Calculated properties

Formula; Case; Functional; Remark; Result
unsupported (010) nanosheet comprising 6 cationic layers of orthorhombic Pca21-HfO2; polar axis ∥ c, double-sided HF adsorption at 1 per 26 Å² per face; PBEsol on r2SCAN+rVV10 geometries; "not checked against measurements; the bare film is only metastable"; adsorption energy per HF relative to the bare film (negative if favorable) -2.312 eV
a free-standing (010) film of 6 cation layers cut from polar orthorhombic (Pca21) Hf0.5Zr0.5O2; polar axis c, Hf and Zr in alternate planes, with 4 H2O taken up on each face per 27 Å² cell; one-shot HSE06 on r2SCAN+rVV10 orbitals and geometries; "the same calculation in r2SCAN+rVV10 missed its lab check; the bare film is only metastable"; adsorption energy per H2O relative to the bare film (negative if favorable) -1.032 eV
freestanding (001)-oriented tetragonal ZrO2 (P42/nmc) thin film with a thickness of 6 cation layers; 1 O removed from each face of the 26 Å² slab cell with 2 F added for each one, indexed using cell edges of 3.6, 3.6 and 5.2 Å; PBEsol on r2SCAN+rVV10 geometries; "not checked against measurements; the film left that phase as it relaxed, and what it became depends on the search; the bare film is only metastable"; E(products) − E(reactants) per O replaced by 2 F when the clean slab reacts with HF and liberates H2O -2.600 eV